Calculated properties

When an O atom (of a hydroxyl; neighbours Zn at 1.99 Å (which has 4 O), In at 2.17 Å (6 O), In at 2.45 Å (6 O); H at 1.006 Å; 1.01 Å from the defect) at interstitial H (charge -1; as a hydroxyl; nearest metals Ga at 2.5 Å, Zn at 2.6 Å, Zn at 2.7 Å, In at 2.7 Å and Zn at 2.8 Å) in melt-quenched amorphous InGaZnO4 (quench rate 270 K/ps) is calculated with r²SCAN ΔSCF (remark: a learned potential made the glass; it may ionize in a larger cell; metals trap two of the electrons, and in HSE06 such forms are almost never as stable as charge +1; includes a lasting rearrangement of the glass; without the cell's charged background, about 0.2 eV higher per unit of positive charge), the O 1s core-level binding energy shift relative to the O average in the defect-free film is 0.41 eV. When an unsupported (001) nanosheet comprising 6 cationic layers of m-HfO2 (P21/c) (in-plane lattice relaxed, with areas as cut, bare) is calculated with r²SCAN+rVV10 (remark: the same calculation in HSE06 missed its lab check; the k-mesh can miss a band edge), the ionisation potential from the bulk valence band maximum averaged over the two faces is 8.05 eV. We ran harmonic transition-state theory on rev-vdW-DF2 on the reaction Ru(EtCp)2* + O* → Ru(cyclo[C(CHCH3)CHCHCHCH])(EtCp)* + OH* on Ru(0001) precovered with 5.0 O per nm² (1.59 nm² cell) (remark: this method missed its lab check on clean surfaces' barriers; no saddle, and the path may rise further; may be too fast, as any rise to the separated fragments isn't counted) and found that its log10 of the forward rate coefficient in s⁻¹ per surface site at 200 °C, for unit coverages of the reactants is -0.6, its log10 of the forward rate coefficient in s⁻¹ per surface site at 300 °C, for unit coverages of the reactants is 1.8 and its log10 of the forward rate coefficient in s⁻¹ per surface site at 400 °C, for unit coverages of the reactants is 3.4. We ran RPBE-D3//r²SCAN+rVV10 on Hf(OMe)4 adsorbed on dried amorphous SiO2, with strained, exposed Si and 1.4 free OH per nm² (coverage 0.69 per nm², reacted: split into HfC3H9O3 (on O and Si) and CH3O (on Si), 1 Hf-O bond opened) (remark: the same calculation in r2SCAN+rVV10 missed its lab check; one small patch, and a learned potential made the glass; counts from the monomer, though the vapour can be largely dimers; the surface is metastable, as it has a lower form; other products may be lower) and found that its ΔE_ads, reactive, from the gas phase (exothermic < 0) is -4.78 eV. We ran HSE06//r²SCAN+rVV10 on the removal of one surface atom as SiF(g) on Si(111):Cl (one Cl per top Si atom) after 2.6 nm⁻² of the Cl is displaced by F (1.15 nm² cell) (remark: not checked against measurements; an upper bound) and found that its energy of removal at the most favourable site found, using surface ligands where any are needed is 6.11 eV.